Q: What does MACE-MPA-0 (machine-learned potential) give for TiPt2Al (#123)?
A: The heat of formation is -0.98 eV/atom.

Q: What does PBEsol give for YTaN2 (#156) (P3m1 order with 38% unlike pairs)?
A: The heat of formation is -1.55 eV/atom.

Task: estimate the vdW-DF3-opt2 result for Pd2AuCuSn4 (#149) (remark: doubtful: it includes the strain energy of another functional's geometry).
Answer: heat of formation -0.30 eV/atom

Q: What does r2SCAN give for V3Al (#63)?
A: The heat of formation is -0.20 eV/atom.

Q: What does BEEF-vdW give for CrFe2Ru (#99) (remark: not the ground state; doubtful: it includes the strain energy of another functional's geometry)?
A: The heat of formation is 0.12 eV/atom.

Task: estimate the PBEsol+D3 result for SbInO3 (#62).
Answer: heat of formation -1.42 eV/atom

Task: estimate the PBEsol result for UPt4Cd (#216) (remark: not the ground state).
Answer: heat of formation -0.53 eV/atom

Task: estimate the HSE06 result for Ti6Sc2N (P-3m1).
Answer: heat of formation -0.42 eV/atom

Task: estimate the PET-OMat-S (machine-learned potential) result for TaPtCoZn (#216) (remark: not the ground state).
Answer: heat of formation -0.36 eV/atom

Q: What does PBEsol give for SrN (#12)?
A: The heat of formation is -0.64 eV/atom.

Task: estimate the r2SCAN+SOC result for Y4Au3Zn (#123).
Answer: heat of formation -0.83 eV/atom

Task: estimate the LDA result for Fe4CoGa2 (#166).
Answer: heat of formation -0.16 eV/atom

Task: estimate the WC result for BaLaAgS3 (#63) (remark: doubtful: it includes the strain energy of another functional's geometry).
Answer: heat of formation -1.72 eV/atom

Q: What does PET-OMat-S (machine-learned potential) give for Ti2Mo2N3 (#139)?
A: The heat of formation is -1.07 eV/atom.

Task: estimate the PET-OMat-S (machine-learned potential) result for CuCoSnS4 (Imma).
Answer: heat of formation -0.38 eV/atom

Q: What does r2SCAN give for RePd5Sn (P4/mmm)?
A: The heat of formation is -0.01 eV/atom.

Q: What does SevenNet-l3i5 (machine-learned potential) give for AsRhF6 (#148)?
A: The heat of formation is -1.76 eV/atom.

Q: What does r2SCAN give for ordered Hf0.25Zr0.75O2 (#166)?
A: The heat of formation is -3.70 eV/atom.

Q: What does r2SCAN give for Ca2AgGe2 (#12)?
A: The heat of formation is -0.61 eV/atom.

Q: What does r2SCAN give for Pt5Al7 (#38)?
A: The heat of formation is -0.78 eV/atom.

Task: estimate the PBEsol result for NiPt3Se4 (Fmmm).
Answer: heat of formation -0.22 eV/atom

Q: What does r2SCAN+D3(BJ) give for VWS2Se2 (#164)?
A: The heat of formation is -0.89 eV/atom.

Q: What does PET-OMat-S (machine-learned potential) give for Fe4Co3MnB4 (Amm2)?
A: The heat of formation is -0.30 eV/atom.

Q: What does HSE06 give for Ti3MoCN (Amm2) (remark: doubtful: it includes the strain energy of another functional's geometry)?
A: The heat of formation is -0.96 eV/atom.